- HfCuAu4 intermetallic (space group C2/m): r²SCAN modulus of the copper nuclear quadrupole coupling e²Qq/h 4.95 MHz, highest Cu NQR frequency 2.49 MHz
- ordered SrRh2Sb1.5As0.5 (space group P-4m2): r²SCAN modulus of the arsenic nuclear quadrupole coupling e²Qq/h 83.2 MHz, highest As NQR frequency 41.6 MHz
- SmCoGe (samarium cobalt germanide) (space group Pnma): r²SCAN modulus of the germanium nuclear quadrupole coupling e²Qq/h 13.4 MHz, highest Ge NQR frequency 2.18 MHz
- Ba3GaS4Cl (space group Pnma): r2SCAN+rVV10 modulus of the chlorine nuclear quadrupole coupling e²Qq/h 4.31 MHz, highest Cl NQR frequency 2.45 MHz
- ZnGeSe2 (space group P3m1): r2SCAN+rVV10 modulus of the germanium nuclear quadrupole coupling e²Qq/h 12.5 MHz, highest Ge NQR frequency 2.08 MHz
- LaCrSi2 (space group Cmcm): r²SCAN modulus of the chromium nuclear quadrupole coupling e²Qq/h 5.01 MHz, highest Cr NQR frequency 2.52 MHz
- Li3Ni4Ge4 (lithium nickel germanide) (space group I-43m): r²SCAN modulus of the nickel nuclear quadrupole coupling e²Qq/h 12.5 MHz, highest Ni NQR frequency 6.27 MHz, V_zz(Ge) -19.1 ×10²¹ V/m², EFG asymmetry parameter η at the Ge site 0.00, modulus of the germanium nuclear quadrupole coupling e²Qq/h 90.6 MHz, highest Ge NQR frequency 15.1 MHz
- Sc2Mg2CuAgAu2 (space group P-4m2): r²SCAN modulus of the magnesium nuclear quadrupole coupling e²Qq/h 0.237 MHz, highest Mg NQR frequency 0.070 MHz
- ordered BaMgGe0.5Si0.5 (space group P4mm): r²SCAN modulus of the germanium nuclear quadrupole coupling e²Qq/h 12.7 MHz, highest Ge NQR frequency 2.11 MHz, V_zz(Si) 0.79 ×10²¹ V/m², EFG asymmetry parameter η at the Si site 0.00
- SrCa2ZnF8 (strontium calcium zinc fluoride) (space group P2/m): r²SCAN modulus of the calcium nuclear quadrupole coupling e²Qq/h 1.18 MHz, highest Ca NQR frequency 0.248 MHz, V_zz(Zn) 5.01 ×10²¹ V/m², EFG asymmetry parameter η at the Zn site 0.82, modulus of the zinc nuclear quadrupole coupling e²Qq/h 14.8 MHz, highest Zn NQR frequency 4.02 MHz
- C14H11ClN2OS (space group P-1): r2SCAN+rVV10 modulus of the sulfur nuclear quadrupole coupling e²Qq/h 34.4 MHz, highest S NQR frequency 18.9 MHz, V_zz(Cl) 35.3 ×10²¹ V/m², EFG asymmetry parameter η at the Cl site 0.10, modulus of the chlorine nuclear quadrupole coupling e²Qq/h 69.8 MHz, highest Cl NQR frequency 35.0 MHz
- C10H11CoNO8 (space group P2_1): r2SCAN+rVV10 modulus of the cobalt nuclear quadrupole coupling e²Qq/h 100 MHz, highest Co NQR frequency 20.4 MHz
- CsMnMo2O8 (cesium manganese molybdenum oxide) (space group C2/m): r2SCAN+U modulus of the manganese nuclear quadrupole coupling e²Qq/h 36.6 MHz, highest Mn NQR frequency 11.0 MHz, V_zz(Mo) 1.02 ×10²¹ V/m², EFG asymmetry parameter η at the Mo site 0.15, modulus of the molybdenum nuclear quadrupole coupling e²Qq/h 0.544 MHz, highest Mo NQR frequency 0.162 MHz
- ScMnPt2 intermetallic (space group I4/mmm): r²SCAN modulus of the manganese nuclear quadrupole coupling e²Qq/h 16.1 MHz, highest Mn NQR frequency 4.84 MHz
- LiTaO3 (lithium tantalum oxide) (space group Pnma): r²SCAN modulus of the tantalum nuclear quadrupole coupling e²Qq/h 3006 MHz, highest Ta NQR frequency 592 MHz
- HfTi2Zn3 intermetallic (space group P-3m1): r²SCAN modulus of the titanium nuclear quadrupole coupling e²Qq/h 1.17 MHz, highest Ti NQR frequency 0.251 MHz
- CaLaAg2 intermetallic (space group P4/mmm): r²SCAN modulus of the lanthanum nuclear quadrupole coupling e²Qq/h 26.2 MHz, highest La NQR frequency 5.61 MHz, V_zz(Ag) -0.93 ×10²¹ V/m², EFG asymmetry parameter η at the Ag site 0.00
- Sc3Ru2In3 intermetallic (space group P-62m): r²SCAN modulus of the ruthenium nuclear quadrupole coupling e²Qq/h 70.6 MHz, highest Ru NQR frequency 21.2 MHz, V_zz(In) -12.9 ×10²¹ V/m², EFG asymmetry parameter η at the In site 0.88, modulus of the indium nuclear quadrupole coupling e²Qq/h 241 MHz, highest In NQR frequency 37.5 MHz
- C8H3Cl2CuNO4 (space group P2_1/c): r2SCAN+rVV10 modulus of the nitrogen nuclear quadrupole coupling e²Qq/h 2.81 MHz, highest N NQR frequency 2.12 MHz
- Tl2Ba2CaCu2O8 (space group I4/mmm): r2SCAN+U modulus of the copper nuclear quadrupole coupling e²Qq/h 29.2 MHz, highest Cu NQR frequency 14.6 MHz
- Ni2IrZn4 intermetallic (space group I4/mmm): r²SCAN modulus of the zinc nuclear quadrupole coupling e²Qq/h 25.8 MHz, highest Zn NQR frequency 6.82 MHz
- ZnCoP2O7 (space group P-1): r2SCAN+U modulus of the cobalt nuclear quadrupole coupling e²Qq/h 99.3 MHz, highest Co NQR frequency 21.2 MHz
- Sr2ZnIrO6 (space group I4/m): r²SCAN modulus of the zinc nuclear quadrupole coupling e²Qq/h 4.71 MHz, highest Zn NQR frequency 1.41 MHz
- CuAl intermetallic (space group P4/nmm): r²SCAN modulus of the aluminum nuclear quadrupole coupling e²Qq/h 5.34 MHz, highest Al NQR frequency 1.60 MHz